Simulation summary

crystal, symmetry, system, method, remark, result
tetragonal PtCu2Al, P4/mmm, -, DFT-HSE06, -, D(E) averaged from about 0.2 eV below to about 0.2 eV above EF 0.287 states/eV per atom; Fermi-surface average of vF 9.168 10⁵ m/s
cubic Re3Si, Pm-3n, -, DFT (LDA), -, D(E) averaged from about 0.2 eV below to about 0.2 eV above EF 0.938 states/eV per atom
monoclinic Mn2GaC, C2/m, -, DFT-PBEsol, doubtful: it relaxed to a cell whose proportions differ from the given one's by over 8%, D(E) averaged from about 0.2 eV below to about 0.2 eV above EF 0.775 states/eV per atom; Fermi-surface average of vF 2.355 10⁵ m/s; spin polarization P close to the Fermi level -43.04 %; Voigt–Reuss–Hill shear modulus 73.52 GPa; isotropic Young's modulus in the Voigt–Reuss–Hill (VRH) scheme 194.5 GPa; second-order elastic constant C11 297.5 GPa
tetragonal Ti4W, I4/m, -, HSEsol, -, D(E) averaged from about 0.2 eV below to about 0.2 eV above EF 1.117 states/eV per atom
orthorhombic ScLaSi2, Amm2, -, SCAN, -, D(E) averaged from about 0.2 eV below to about 0.2 eV above EF 0.707 states/eV per atom; Fermi-surface average of vF 2.855 10⁵ m/s
trigonal CaLaPd2As2, P-3m1, [11-20] axis strained uniaxially by +2.4%, DFT-r2SCAN, -, D(E) averaged from about 0.2 eV below to about 0.2 eV above EF 0.271 states/eV per atom; uniaxial stress (tension positive) 2.416 GPa
trigonal BaLaZn2Si2, P-3m1, "(0001) biaxial strain, ε = +1%", DFT-PBEsol, -, D(E) averaged from about 0.2 eV below to about 0.2 eV above EF 0.633 states/eV per atom; strain energy 2.103 meV/atom; direction-averaged in-plane stress σip (positive for tension) 1.391 GPa
AuBiIn, F-43m, -, WC, -, D(E) averaged from about 0.2 eV below to about 0.2 eV above EF 0.616 states/eV per atom; Fermi-surface average of vF 7.982 10⁵ m/s
Ir2AuZn3, Cmmm, -, HISS, -, D(E) averaged from about 0.2 eV below to about 0.2 eV above EF 0.145 states/eV per atom
tetragonal SrMo2Si2C, P4/mmm, -, vdW-DF3-opt1, -, D(E) averaged from about 0.2 eV below to about 0.2 eV above EF 0.484 states/eV per atom
rhombohedral Mg2Pt3Si, R-3m, keeping the Mg2Ni3Si lattice, DFT-r2SCAN, -, D(E) averaged from about 0.2 eV below to about 0.2 eV above EF 0.241 states/eV per atom
hexagonal Cu3Sn, P6_3/mmc, "(0001) biaxial strain, ε = +2%", DFT (LDA), -, D(E) averaged from about 0.2 eV below to about 0.2 eV above EF 0.274 states/eV per atom; direction-averaged in-plane stress σip (positive for tension) 3.263 GPa
orthorhombic Sn2V2CGe3, Pmm2, -, AM05, -, D(E) averaged from about 0.2 eV below to about 0.2 eV above EF 0.706 states/eV per atom; maximum local spin moment 0.002 Bohr magnetons
trigonal HfSnS2Te2, P3m1, [11-20] axis strained uniaxially by +2%, r²SCAN+D3(BJ), -, D(E) averaged from about 0.2 eV below to about 0.2 eV above EF 0.170 states/eV per atom; strain energy 2.688 meV/atom; uniaxial stress (tension positive) 1.527 GPa
trigonal CV2, P-3m1, [11-20] axis strained uniaxially by +2.4%, DFT-r2SCAN, -, D(E) averaged from about 0.2 eV below to about 0.2 eV above EF 0.467 states/eV per atom; Fermi-surface average of vF 3.607 10⁵ m/s; strain energy 3.161 meV/atom; uniaxial stress (tension positive) 3.213 GPa
rhombohedral AuBiTe2, R-3m, keeping the InBiTe2 lattice, DFT-HSE06, -, D(E) averaged from about 0.2 eV below to about 0.2 eV above EF 0.260 states/eV per atom; Fermi-surface average of vF 5.350 10⁵ m/s
rhombohedral MgSn2, R-3m, -, DFT (LDA), -, D(E) averaged from about 0.2 eV below to about 0.2 eV above EF 0.309 states/eV per atom; Fermi-surface average of vF 8.538 10⁵ m/s
orthorhombic Mo2SiGe3, Amm2, -, SCAN, -, D(E) averaged from about 0.2 eV below to about 0.2 eV above EF 0.104 states/eV per atom
LiScCuAl, F-43m, -, rev-vdW-DF2, -, D(E) averaged from about 0.2 eV below to about 0.2 eV above EF 0.136 states/eV per atom; Voigt–Reuss–Hill shear modulus 61.88 GPa; isotropic Young's modulus in the Voigt–Reuss–Hill (VRH) scheme 147.5 GPa; second-order elastic constant C11 135.8 GPa; second-order elastic constant C12 51.65 GPa; second-order elastic constant C44 80.17 GPa
orthorhombic Nb3Mo, Immm, -, DFT-r2SCAN, -, D(E) averaged from about 0.2 eV below to about 0.2 eV above EF 0.944 states/eV per atom; Fermi-surface average of vF 4.813 10⁵ m/s
rhombohedral InGa2B2Bi5, R3m, -, BEEF-vdW, -, D(E) averaged from about 0.2 eV below to about 0.2 eV above EF 0.219 states/eV per atom
hexagonal MoNi2, P6/mmm, -, AM05, -, D(E) averaged from about 0.2 eV below to about 0.2 eV above EF 0.851 states/eV per atom; Fermi-surface average of vF 4.094 10⁵ m/s
rhombohedral Au3AgZn4, R-3m, P = 5 GPa, DFT-r2SCAN, -, D(E) averaged from about 0.2 eV below to about 0.2 eV above EF 0.224 states/eV per atom
orthorhombic Mo2PtRh, Cmmm, -, DFT-r2SCAN, -, D(E) averaged from about 0.2 eV below to about 0.2 eV above EF 0.681 states/eV per atom; Fermi-surface average of vF 4.933 10⁵ m/s; direction-averaged Drude plasma frequency 6.692 eV; mean ρ0 × λ over crystal directions 7.562 10⁻¹⁶ Ω m²